Computed values

Task: estimate the HSE result for an interstitial H atom in beta-Si₃N₄ (charge 0, spin 1/2, about C3h symmetry, nucleus: N with 3 Si at 1.74 Å, 2.44 Å from the atom with the most spin, mean of 3 alike) (remark: this charge is never the stable one).
Answer: smallest-magnitude principal value of the ¹⁴N hyperfine tensor 2.34 MHz, intermediate-magnitude principal value of the ¹⁴N hyperfine tensor 2.36 MHz, largest-magnitude principal value of the ¹⁴N hyperfine tensor 10.3 MHz and core-polarization contribution to the ¹⁴N isotropic hyperfine coupling constant -2.41 MHz